Ga2O3 (amorphous), O atom (neighbours Ga at 1.83 Å (which has 4 O), Ga at 1.88 Å (5 O), Ga at 2.03 Å (5 O)), quenched structure 5, no defects by HSE06 ΔSCF on r2SCAN geometries (remark: not checked against measurements; a learned potential made the glass) → core-level O 1s binding-energy shift (relative to its element's mean in the defect-free film) -0.23 eV
Ga-Zn-O in the amorphous phase (Ga:Zn at. ratio 2:1), O atom (neighbours Ga at 1.85 Å (which has 4 O), Ga at 1.85 Å (4 O), Zn at 2.02 Å (4 O)), quenched structure 4, no defects by HSE06 ΔSCF on r2SCAN geometries (remark: not checked against measurements; a learned potential made the glass) → core-level O 1s binding-energy shift (relative to its element's mean in the defect-free film) 0.00 eV
In-Zn-O in the amorphous phase (In:Zn at. ratio 1:5), O atom (of a hydroxyl; neighbours Zn at 1.94 Å (which has 4 O), In at 2.02 Å (4 O); H at 1.025 Å; 1.02 Å from the defect) at an O vacancy holding two H (charge +2; as one H on metal and a hydroxyl; the missing O was bonded to 2 In and 2 Zn; nearest metals Zn at 1.9 Å, Zn at 1.9 Å, In at 2.6 Å, In at 2.9 Å and Zn at 3.3 Å) by LAK ΔSCF on r2SCAN geometries (remark: a learned potential made the glass; without the cell's charged background, about 0.2 eV higher per unit of positive charge) → core-level O 1s binding-energy shift (relative to its element's mean in the defect-free film) 0.97 eV
amorphous In-Ga oxide (In:Ga = 3:1), O atom (neighbours In at 2.05 Å (which has 5 O), In at 2.09 Å (5 O), In at 2.19 Å (5 O); 2.44 Å from the defect) at interstitial H (charge -1; as H on metal; nearest metals In at 1.8 Å, In at 1.9 Å, In at 2.9 Å, In at 3.2 Å and In at 3.3 Å) by LAK ΔSCF on r2SCAN geometries (remark: not checked against measurements; a learned potential made the glass; usually not the lowest form at this charge; without the cell's charged background, about 0.2 eV higher per unit of positive charge) → core-level O 1s binding-energy shift (relative to its element's mean in the defect-free film) -0.79 eV
amorphous HfO2 on amorphous InGa3Zn2O8, O atom (bonded to 1 H at 0.96 Å and 2 Ga at 1.86 to 1.99 Å; bonded to the added H; 3.7 Å into the amorphous InGa3Zn2O8 from the interface) at an O vacancy with added H (charge +3; 4.2 Å into the amorphous InGa3Zn2O8 from the interface) in a stack by r2SCAN ΔSCF on HSE06 geometries (remark: atoms' shifts narrowly missed their lab check; one small model of the interface; includes a wider rearrangement of the stack; atoms move off their sites; the passivant doesn't stay bonded at the defect) → core-level O 1s binding-energy shift (relative to the mean line inside the amorphous InGa3Zn2O8 without the defect) 2.05 eV
amorphous mixed oxide of indium, gallium and zinc in the atomic proportions 2:1:3, O atom (neighbours Ga at 1.81 Å (which has 3 O), Ga at 1.88 Å (5 O), In at 2.12 Å (5 O); 2.1 Å from the defect) at an O vacancy with one H 3.6 Å away (charge -1; as H on metal; the missing O was bonded to 1 In, 2 Ga and 1 Zn; the metals nearest to the vacant site are Ga at 1.3 Å, In at 1.7 Å, Zn at 2.7 Å, Ga at 3.1 Å and Zn at 3.3 Å) by LAK ΔSCF on r2SCAN geometries (remark: not checked against measurements; a learned potential made the glass; metals trap two of the electrons, and in HSE06 such forms are almost never as stable as charge +1; without the cell's charged background, about 0.2 eV higher per unit of positive charge) → core-level O 1s binding-energy shift (relative to its element's mean in the defect-free film) -0.20 eV
amorphous In-Ga-Zn oxide (In:Ga:Zn = 2:1:2), random atom, defect-free by r2SCAN ΔSCF (remark: not checked against measurements; a learned potential made the glass) → core-level O 1s binding-energy shift (relative to its element's mean in the defect-free film, mean over 56 sites) -0.05 eV, core-level O 1s binding-energy shift (relative to its element's mean in the defect-free film, lowest of 56 sites) -0.74 eV, core-level O 1s binding-energy shift (relative to its element's mean in the defect-free film, highest of 56 sites) 0.78 eV, scatter (1σ) of the core-level O 1s binding-energy shift (over 56 sites) 0.39 eV, core-level O 1s binding-energy shift (relative to its element's mean in the defect-free film, mean over the 5 sites where it's bonded to 2 Ga and 1 Zn) 0.28 eV
amorphous mixed oxide of indium, gallium and zinc in the atomic proportions 4:2:3, hydroxyl's O at interstitial H (charge -1; with two electrons trapped on metals) by HSE06 ΔSCF on r2SCAN geometries (remark: a learned potential made the glass; without the cell's charged background, about 0.2 eV higher per unit of positive charge; most sites may ionize in a larger cell; some sites include a lasting rearrangement of the glass; most sites are probably less stable than at charge +1) → core-level O 1s binding-energy shift (relative to its element's mean in the defect-free film, mean over 24 sites) 1.12 eV, core-level O 1s binding-energy shift (relative to its element's mean in the defect-free film, lowest of 24 sites) 0.51 eV, core-level O 1s binding-energy shift (relative to its element's mean in the defect-free film, highest of 24 sites) 2.09 eV, core-level O 1s binding-energy shift (relative to its element's mean in the defect-free film, mean over the 6 sites where it's bonded to 2 In and 1 Zn) 1.17 eV
Ga-Zn-O in the amorphous phase (Ga:Zn at. ratio 1:2), O atom (of a hydroxyl; neighbours Ga at 1.89 Å (which has 4 O), Zn at 2.03 Å (4 O); H at 0.999 Å; 1.0 Å from the defect) at interstitial H (charge +1; as a hydroxyl; nearest metals Ga at 2.4 Å, Zn at 2.4 Å, Zn at 2.5 Å, Zn at 2.9 Å and Zn at 3.0 Å) by LAK ΔSCF on r2SCAN geometries (remark: a learned potential made the glass; includes a lasting rearrangement of the glass; without the cell's charged background, about 0.2 eV higher per unit of positive charge) → core-level O 1s binding-energy shift (relative to its element's mean in the defect-free film) 1.36 eV
amorphous In-Ga oxide (In:Ga = 1:5), hydroxyl's O at interstitial H (charge -1; with two electrons trapped on metals) by r2SCAN ΔSCF (remark: a learned potential made the glass; without the cell's charged background, about 0.2 eV higher per unit of positive charge; some sites may ionize in a larger cell; some sites aren't minima in HSE06; most sites include a lasting rearrangement of the glass; most sites are probably less stable than at charge +1) → core-level O 1s binding-energy shift (relative to its element's mean in the defect-free film, mean over the 3 sites where it's bonded to 1 In and 2 Ga) 1.30 eV
InGaZnO4 (amorphous), O atom (neighbours Ga at 1.84 Å (which has 4 O), Zn at 2.02 Å (4 O), In at 2.11 Å (5 O); 3.22 Å from the defect) at an O vacancy (charge +2; the missing O was bonded to 4 Zn; nearest metals Zn at 2.3 Å, Zn at 2.4 Å, Zn at 2.4 Å, Zn at 3.3 Å and Zn at 3.4 Å) by HSE06 ΔSCF on r2SCAN geometries (remark: not checked against measurements; a learned potential made the glass; without the cell's charged background, about 0.2 eV higher per unit of positive charge) → core-level O 1s binding-energy shift (relative to its element's mean in the defect-free film) -0.09 eV
amorphous In-Ga-Zn oxide (In:Ga:Zn = 1:3:2), O atom (of a hydroxyl; neighbours Ga at 1.98 Å (which has 3 O), Ga at 2.14 Å (5 O), In at 2.26 Å (5 O); H at 0.973 Å; 0.97 Å from the defect) at interstitial H (charge -1; as a hydroxyl; nearest metals Ga at 2.4 Å, Ga at 2.7 Å, Ga at 2.7 Å, Zn at 2.7 Å and Zn at 2.7 Å) by LAK ΔSCF on r2SCAN geometries (remark: a learned potential made the glass; metals trap two of the electrons, and in HSE06 such forms are almost never as stable as charge +1; includes a lasting rearrangement of the glass; without the cell's charged background, about 0.2 eV higher per unit of positive charge) → core-level O 1s binding-energy shift (relative to its element's mean in the defect-free film) 1.67 eV